Simulation summary

Formula  Symmetry  Theory  Result
orthorhombic cupric sulfide  -  r2SCAN meta-GGA  resistivity–mean free path product along the worst axis 134 ×10⁻¹⁶ Ω m²
monoclinic Ag$_{2}$AuSbTe$_{4}$  P2/m, no. 10  r2SCAN+rVV10  formation energy -0.06 eV atom⁻¹